DFT-PBEsol predicts that Ga2AlAs3 in I-4m2 has a bulk modulus B_0 of 70 GPa.
DFT-PBE gives CoCd2TeO6 in Fm-3m a density of 6.846 g/cm^3, a lattice parameter a of 7.896 angstrom and an average distance from the Cd site to its 12 nearest neighbors of 2.792 angstrom.